{"compound": "glassy As2Se3", "system": "one H2O molecule", "method": "PBE0-D3(BJ) on r2SCAN+rVV10 geometries", "remark": "not checked against measurements; a learned potential made the glass", "incorporation energy at the lowest-energy site (relative to the isolated gas species, negative if bound, median of 5 supercells) [eV]": -0.56}